Simulation summary

[HSE] 2H-MoS2, defect pair of a selenium atom occupying a sulfur lattice site and a nitrogen atom occupying a sulfur lattice site (remark: N_S–Se_S(-1) has its parts in two layers): defect magnetic moment μ in the q = -1 state = 0 μB
[r2SCAN with HSE06 band edges] burpalite (CaF2Na2O7Si2Zr), aluminum atom occupying a zirconium lattice site, in the growth that favours it most (remark: further charges may be stable): defect formation energy with E_F halfway between the VBM and CBM = 0.37 eV
[r2SCAN+rVV10] AsInSe3 [Cmc21, orthorhombic], (150) surface plane, top layer Se, then AsSe: surface formation energy = 0.4 J/m²
[HSE] Ba2O8Sn3 [C2/m, monoclinic], (31-1) surface plane, top layer O, then O and Sn, from the bulk band edges: IP = 6.9 eV
[r²SCAN] Pd2B [Pnnm], (010) surface, ending in Pd over B: mean tensile surface stress (τ_11 + τ_22)/2 = 0.7 N/m
[r²SCAN] S2W [P63/mmc, hexagonal], F_i migration, bulk 2H, charge state -1 (remark: r2SCAN's barrier changed by -0.12 eV from the smaller supercell to the larger, so it may not be converged in the cell's size): migration barrier in the (0 0 1) plane = 1.29 eV
[HSE] AlCuS4Zn2 [I-42m, tetragonal], (101) surface plane, top layer a half layer of Cu, then S, from the bulk band edges: IP = 6.3 eV
[r²SCAN] AsV [Cmcm, orthorhombic], (111) surface plane, top layer a half layer of V, then As: outward displacement of the outermost V atoms relative to the slab centre = -1.81 Å
[r2SCAN with HSE06 band edges] BeMgSe2 [I-42d, tetragonal], nitrogen atom occupying a selenium lattice site (remark: further charges may be stable): emission FWHM at 300 K for electron capture in charge state 0 = 0.53 eV
[r2SCAN with HSE06 band edges] CaHfS3 [Pnma], S vacancy, site 4c at 0.47 0.25 0.62 (remark: further charges may be stable): E(+/2+) - E_VBM = 2.12 eV, E_CBM - E(+/2+) = 0.22 eV
[r²SCAN] MnP-type RhSb, (101) surface plane, top layer Sb, then Rh2Sb: outward displacement of the outermost Sb atoms relative to the slab centre = -0.09 Å
[r2SCAN+rVV10 with HSE06 band edges] Al4Se7Sn [Pc, monoclinic], magnesium atom occupying an aluminum lattice site, site 2a at 0.5 0.07 0.0, in the growth that favours it most: defect formation energy of the +1 charge state for E_F at the valence band edge = 0.91 eV, defect formation energy of the 0 charge state for E_F at the valence band edge = 1.14 eV, defect formation energy of the -1 charge state for E_F at the valence band edge = 1.87 eV